Calculated properties

rhombohedral HNiOF [R3m, #160], Pd-on-Ni substitution (Pd_Ni), on 1 of 7 sublattice sites by r2SCAN (remark: doubtful: the run may have ended in a false, metastable or unconverged electronic or spin state) → net spin moment of the cell 10 μB
RuPt2 [I4/mmm], neutral Ru-on-Pt antisite, 27-atom cell by PBEsol+DMFT → largest lasting moment of a d shell in the paramagnet 0.296 μB, largest instantaneous moment of a d shell 1.616 μB
tetragonal Au₃Y₂Ca [P4/mmm, #123] by HSE06 (remark: doubtful: it includes the strain energy of another functional's geometry) → energy of formation -0.84 eV per atom
hexagonal PbHgSr [P6₃mc, #186] by rev-vdW-DF2 → theoretical band gap 0.00 eV
orthorhombic TaScC₂ [Pmmn, #59], B-on-C substitution (B_C) (next to 2 Sc and 4 Ta), doped with 25% boron by PBEsol → density of states within about 0.4 eV of the Fermi level 0.276 states/eV per atom
trigonal Cr₃Ti₃CN₅ [P3m1, #156] by r2SCAN (remark: not the ground state) → density of states within about 0.4 eV of the Fermi level 0.366 states/eV per atom, spin polarisation near the Fermi level 37.05 %, largest spin moment on one atom 2.597 μB
cubic trihafnium tetranitride [I-43d, #220], As-on-N substitution (As_N), on 1 of 16 sublattice sites by r2SCAN+SOC → theoretical widest gap near the Fermi level 1.421 eV, theoretical gap between filled and empty levels 1.421 eV [measured: undoped Hf3N4 (cubic Th3P4 type, I-43d): band gap = 1.8 eV (nearly direct; spectroscopy combined with theory, soft X-ray spectroscopy)]
Zr3Nb2MoN6 [P3m1], Ta substituting for Nb (site 2 of 2), 1 in 8 by PET-OMat-S (machine-learned potential) → substitution energy -0.11 eV
cubic RhAsTe [P2₁3, #198] by r2SCAN → volume 19.9 Å³ per atom
hexagonal Mo₃Ti₃Ge₂Si [P-62m, #189] by SevenNet-l3i5 (machine-learned potential) → volume 15.5 Å³ per atom
cubic AlPtNb₆ [Pm-3, #200], Ga-on-Al substitution (Ga_Al), on 1 of 4 sublattice sites by PBEsol → density of states within about 0.4 eV of the Fermi level 1.157 states/eV per atom
SrPtAgGa2 [P4/nmm], (100) surface, 8.8 Å film by HSE12s (remark: doubtful: it includes the strain energy of another functional's geometry) → surface energy 0.90 J/m²
trigonal Cd₆STe₅ [P3m1, #156], neutral Cd monovacancy (V_Cd) (site 4 of 6), 36-atom simulation cell by r2SCAN (remark: doubtful) → net spin moment of the cell 0.228 μB, largest spin moment on one atom 0.049 μB
K4Ag3AuC8 [Fmmm] by SevenNet-0 (machine-learned potential) → energy of formation 0.26 eV per atom
triclinic MoSnS₂Se₂ [P1, #1], Sb-on-S substitution (Sb_S) (site 1 of 4), on 1 of 12 sublattice sites by HISS → density of states within about 0.4 eV of the Fermi level 0.155 states/eV per atom
Zr4Cu2Au2AlGa3 [Cmm2] by r2SCAN+SOC → volume 19.1 Å³ per atom